r2SCAN gives a dilute Ga solute in TaSiAs in P4/nmm (remark: it replaces Si; with a chemical potential of -0.37 eV for the replaced atom) a solution enthalpy referenced to the pure solute element of -0.07 eV.